- WMoPt2 in P4/mmm, neutral Pt vacancy, 32-atom cell: SOGGA (remark: doubtful: the average over energy may be far from the value at the Fermi level itself, and can even change the other way) DOS within ~0.4 eV of EF 0.759 states/eV per atom
- NaInSe2 in R-3m, (11-20)-oriented surface, 7.9 Å film: PET-MAD-S 1.6 (machine-learned potential) surface energy σ 0.36 J/m2
- NbV4Mn5 in P4/mmm, (101)-oriented surface, 8.5 Å film: HSEsol (remark: doubtful: it includes the strain energy of another functional's geometry) surface energy σ 3.99 J/m2
- ScTaRuIr in F-43m, Mo replacing Ta, 1 in 8: GGA-PBEsol DOS within ~0.4 eV of EF 0.838 states/eV per atom
- Ta2FeB2 in P4/mbm, neutral missing B atom, 30-atom cell: GGA-PBEsol DOS within ~0.4 eV of EF 0.503 states/eV per atom, degree of spin polarisation around EF 34.33 %, net spin magnetisation per cell 7.749 Bohr magnetons, largest single-site spin moment (m_max) 1.482 Bohr magnetons
- Mn2TiS4 in Cm: GGA-PBEsol DOS within ~0.2 eV of EF 0.678 states/eV per atom, degree of spin polarisation around EF -22.00 %, Hill shear modulus 78.56 GPa, VRH-averaged elastic modulus E 185.7 GPa, largest single-site spin moment (m_max) 1.447 Bohr magnetons, polycrystalline Poisson's ratio ν (Hill average) 0.182
- beta-gallium selenide in P63/mmc, Pt replacing Ga, 1 in 16: rVV10 a-axis length 3.867 Å, unit-cell parameter c 15.91 Å, mean dopant–neighbour distance over the 4 closest atoms 2.471 Å, change in average atomic volume -0.476 %
- Y3Ge2 in P4/mbm, (100) surface, 7.5 Å film: GAM workfunction 3.05 eV